{"compound": "Ca2TiSiO6", "space_group": "P4/mmm", "system": "uniaxially strained by -2.25% along [001], zero transverse strain", "method": "rigid-ion Morse (force field)", "strain energy Es [meV atom⁻¹]": 5.208, "σ_uniaxial (tensile > 0) [GPa]": -7.332}